DFT results

[harmonic transition-state theory on optB88-vdW//rev-vdW-DF2] elementary step AlH(CH3)* → AlH* + CH3* on Al3Sc(111) with mixed Al/Sc termination (remark: the same calculation in rev-vdW-DF2 missed its lab check on barriers): log10(k1/s⁻¹), forward step, T = 200 °C = -1.5, log10(k1/s⁻¹), forward step, T = 300 °C = 0.9, log10(k1/s⁻¹), forward step, T = 400 °C = 2.5, log10 of the reverse rate constant in s⁻¹ at 300 °C, per site at unit coverages = 5.6